Relaxed structures from a DFT study of the reaction PH2C(CH3)3(g) → PHC(CH3)3* + H* (dissociative adsorption; PHC(CH3)3 goes to the Ga atom and H to the As atom) at the two atoms of one dimer (bare Ga and bare As) on clean GaAs(001)-c(4×4)α

They can include metastable forms and reference structures, such as a clean host or a free molecule. Learned potentials proposed many of the starting structures, and made any amorphous part.

A slab (As35C4Ga27H23P), relaxed in r2SCAN+rVV10 with the first 28 atoms held:
90
Lattice="11.2954 0 0 0 11.2954 0 0 0 30" pbc="T T F"
H 0.589 0.589 6
H 6.237 0.589 6
H 2.235 2.235 6
H 7.882 2.235 6
H 5.058 5.058 6
H 10.706 5.058 6
H 0.589 6.237 6
H 6.237 6.237 6
H 2.235 7.882 6
H 7.882 7.882 6
H 5.058 10.706 6
H 10.706 10.706 6
As 1.412 1.412 6.994
As 7.06 1.412 6.994
As 4.236 4.236 6.994
As 9.883 4.236 6.994
As 1.412 7.06 6.994
As 7.06 7.06 6.994
As 4.236 9.883 6.994
As 9.883 9.883 6.994
Ga 2.824 0 8.406
Ga 8.472 0 8.406
Ga 0 2.824 8.406
Ga 5.648 2.824 8.406
Ga 2.824 5.648 8.406
Ga 8.472 5.648 8.406
Ga 0 8.472 8.406
Ga 5.648 8.472 8.406
As 9.876 1.435 9.815
As 4.233 1.46 9.821
As 1.462 4.232 9.819
As 7.095 4.205 9.812
As 4.203 7.098 9.814
As 9.887 7.105 9.823
As 1.436 9.875 9.815
As 7.105 9.888 9.821
Ga 0.025 0.023 11.221
Ga 5.697 0.054 11.21
Ga 5.615 5.616 11.167
Ga 0.061 5.699 11.205
Ga 2.904 2.903 11.274
Ga 8.553 2.883 11.257
Ga 2.884 8.558 11.262
Ga 8.597 8.6 11.256
As 7.081 7.089 12.437
As 1.461 1.457 12.595
As 10.018 4.243 12.622
As 4.242 10.019 12.639
As 7.128 1.462 12.662
As 1.465 7.129 12.664
As 4.272 4.272 12.76
As 9.97 9.969 12.766
Ga 8.47 5.673 13.802
Ga 5.66 8.457 13.823
Ga 2.837 0.152 14.125
Ga 5.645 2.738 14.137
Ga 0.14 2.835 14.105
Ga 2.74 5.645 14.14
Ga 8.655 0.25 14.166
Ga 0.254 8.657 14.168
As 9.85 7.098 15.248
As 7.096 9.846 15.251
As 7.142 4.35 15.408
As 4.35 7.12 15.449
As 10.171 1.394 15.706
As 4.232 1.461 15.679
As 1.444 4.225 15.655
As 1.402 10.168 15.713
Ga 9.31 3.573 16.11
Ga 3.579 9.301 16.121
Ga 6.456 6.432 16.462
As 10.868 5.407 16.773
As 8.202 8.2 16.764
As 5.411 10.865 16.779
H 3.909 4.373 17.461
H 6.062 3.111 17.918
C 3.728 4.44 18.535
H 3.132 5.337 18.727
H 3.126 3.57 18.808
P 6.007 5.911 18.799
C 5.852 3.178 18.987
H 5.274 2.292 19.259
C 5.034 4.426 19.329
H 6.798 3.148 19.534
H 5.37 6.988 19.451
H 7.186 5.842 19.573
C 4.767 4.5 20.832
H 4.197 3.616 21.132
H 4.18 5.382 21.095
H 5.694 4.514 21.409

A slab (As35C4Ga27H23P), relaxed in r2SCAN+rVV10 with the first 28 atoms held:
90
Lattice="11.2954 0 0 0 11.2954 0 0 0 30" pbc="T T F"
H 0.589 0.589 6
H 6.237 0.589 6
H 2.235 2.235 6
H 7.882 2.235 6
H 5.058 5.058 6
H 10.706 5.058 6
H 0.589 6.237 6
H 6.237 6.237 6
H 2.235 7.882 6
H 7.882 7.882 6
H 5.058 10.706 6
H 10.706 10.706 6
As 1.412 1.412 6.994
As 7.06 1.412 6.994
As 4.236 4.236 6.994
As 9.883 4.236 6.994
As 1.412 7.06 6.994
As 7.06 7.06 6.994
As 4.236 9.883 6.994
As 9.883 9.883 6.994
Ga 2.824 0 8.406
Ga 8.472 0 8.406
Ga 0 2.824 8.406
Ga 5.648 2.824 8.406
Ga 2.824 5.648 8.406
Ga 8.472 5.648 8.406
Ga 0 8.472 8.406
Ga 5.648 8.472 8.406
As 9.876 1.436 9.818
As 4.231 1.462 9.817
As 1.461 4.232 9.818
As 7.099 4.199 9.817
As 4.2 7.098 9.817
As 9.889 7.104 9.817
As 1.435 9.877 9.818
As 7.104 9.888 9.818
Ga 0.023 0.025 11.228
Ga 5.697 0.059 11.2
Ga 5.613 5.612 11.165
Ga 0.055 5.696 11.203
Ga 8.603 8.6 11.245
Ga 2.901 2.901 11.272
Ga 8.56 2.881 11.271
Ga 2.879 8.559 11.269
As 7.094 7.086 12.418
As 1.459 1.463 12.603
As 10.03 4.242 12.641
As 4.242 10.032 12.631
As 7.13 1.448 12.664
As 1.446 7.13 12.663
As 4.267 4.265 12.757
As 9.964 9.966 12.767
Ga 8.47 5.677 13.802
Ga 5.681 8.473 13.783
Ga 2.835 0.156 14.13
Ga 5.642 2.725 14.129
Ga 0.158 2.837 14.139
Ga 2.726 5.642 14.126
Ga 8.654 0.238 14.179
Ga 0.235 8.655 14.177
As 4.345 7.14 15.349
As 9.821 7.097 15.281
As 7.092 9.824 15.272
As 7.131 4.341 15.381
As 10.167 1.394 15.719
As 4.236 1.459 15.688
As 1.465 4.243 15.696
As 1.388 10.169 15.714
Ga 9.292 3.569 16.109
Ga 3.565 9.294 16.087
Ga 6.389 6.411 16.451
As 10.847 5.4 16.789
As 8.147 8.158 16.815
As 5.393 10.843 16.782
H 4.528 4.276 17.635
P 5.358 5.205 18.302
H 2.658 6.362 18.264
H 3.756 7.709 18.616
H 6.211 4.311 18.986
C 3.261 6.835 19.044
H 2.889 4.188 19.618
C 4.276 5.866 19.656
H 2.583 7.181 19.829
H 5.731 7.409 20.177
C 3.552 4.695 20.321
H 4.251 3.961 20.728
C 5.178 6.596 20.653
H 2.943 5.075 21.147
H 5.894 5.918 21.121
H 4.561 7.031 21.444

A slab (As35C4Ga27H23P), relaxed in r2SCAN+rVV10 with the first 28 atoms held:
90
Lattice="11.2954 0 0 0 11.2954 0 0 0 30" pbc="T T F"
H 0.589 0.589 6
H 6.237 0.589 6
H 2.235 2.235 6
H 7.882 2.235 6
H 5.058 5.058 6
H 10.706 5.058 6
H 0.589 6.237 6
H 6.237 6.237 6
H 2.235 7.882 6
H 7.882 7.882 6
H 5.058 10.706 6
H 10.706 10.706 6
As 1.412 1.412 6.994
As 7.06 1.412 6.994
As 4.236 4.236 6.994
As 9.883 4.236 6.994
As 1.412 7.06 6.994
As 7.06 7.06 6.994
As 4.236 9.883 6.994
As 9.883 9.883 6.994
Ga 2.824 0 8.406
Ga 8.472 0 8.406
Ga 0 2.824 8.406
Ga 5.648 2.824 8.406
Ga 2.824 5.648 8.406
Ga 8.472 5.648 8.406
Ga 0 8.472 8.406
Ga 5.648 8.472 8.406
As 9.876 1.435 9.813
As 4.235 1.458 9.819
As 1.462 4.232 9.821
As 7.096 4.205 9.812
As 4.206 7.096 9.815
As 9.884 7.108 9.823
As 1.435 9.877 9.814
As 7.105 9.886 9.823
Ga 0.032 0.032 11.223
Ga 5.698 0.051 11.209
Ga 5.623 5.62 11.169
Ga 0.048 5.694 11.205
Ga 2.909 2.901 11.272
Ga 8.551 2.879 11.255
Ga 2.877 8.552 11.258
Ga 8.6 8.604 11.263
As 7.096 7.082 12.452
As 1.459 1.475 12.597
As 10.018 4.227 12.627
As 4.229 10.021 12.635
As 7.125 1.459 12.662
As 1.454 7.127 12.657
As 4.282 4.273 12.756
As 9.97 9.984 12.766
Ga 8.488 5.644 13.82
Ga 5.659 8.469 13.809
Ga 2.827 0.167 14.122
Ga 5.646 2.737 14.139
Ga 0.127 2.835 14.13
Ga 2.726 5.626 14.117
Ga 8.675 0.281 14.173
Ga 0.249 8.667 14.158
As 9.865 7.095 15.248
As 7.103 9.856 15.248
As 7.177 4.3 15.447
As 4.3 7.119 15.444
As 10.179 1.423 15.713
As 4.231 1.465 15.682
As 1.461 4.226 15.66
As 1.387 10.177 15.709
Ga 6.5 6.483 16.144
Ga 3.565 9.318 16.093
Ga 9.286 3.557 16.432
As 10.927 5.45 16.779
As 8.192 8.184 16.761
As 5.394 10.849 16.762
H 6.256 2.385 17.939
H 8.161 0.636 18.031
P 8.836 3.355 18.831
C 6.285 2.414 19.031
C 8.159 0.727 19.118
H 5.582 1.66 19.393
H 5.931 3.395 19.357
H 8.441 4.57 19.435
H 9.167 0.506 19.478
H 10.044 3.144 19.531
H 7.48 11.263 19.514
C 7.684 2.11 19.573
C 7.706 2.211 21.098
H 7.385 3.196 21.442
H 7.02 1.469 21.515
H 8.701 2.011 21.499
